First-principles data

Q: What does r²SCAN give for ordered In0.4Ga0.2Al0.4Sb (Cm, No. 8)?
A: The hole effective mass (harmonic mean over directions) is 0.115 m_0.

Task: estimate the GGA-PBE result for baddeleyite-type TaNO (+2% uniaxial strain along [100]) (remark: doubtful).
Answer: hole effective mass (harmonic mean over directions) 1.162 m_0

Q: What does r²SCAN give for ordered Zr0.75Ti0.25O2 (Amm2, No. 38) (remark: doubtful)?
A: The hole effective mass (harmonic mean over directions) is 1.697 m_0.

Q: What does vdW-DF-cx give for In2B3N5 (Fmm2) (at 1.5 GPa) (remark: doubtful)?
A: The hole effective mass (harmonic mean over directions) is 1.078 m_0.

Q: What does AM05 give for Zr3N2O3 (Cmc2_1, No. 36) (-0.75% biaxial strain in the (001) plane) (remark: doubtful)?
A: The hole effective mass (harmonic mean over directions) is 1.807 m_0.

Task: estimate the r²SCAN result for Si3N4 (P31c, No. 159) (on the lattice of Ge3N4) (remark: doubtful).
Answer: hole effective mass (harmonic mean over directions) 1.458 m_0

Q: What does vdW-DF-cx give for Na2H3CO4F (P2_1/m, No. 11) (+2% biaxial strain in the (010) plane) (remark: doubtful)?
A: The hole effective mass (harmonic mean over directions) is 6.452 m_0.

Task: estimate the GGA-PBE result for TiSiO4 (P-3m1, No. 164) (at 6 GPa).
Answer: hole effective mass (harmonic mean over directions) 1.122 m_0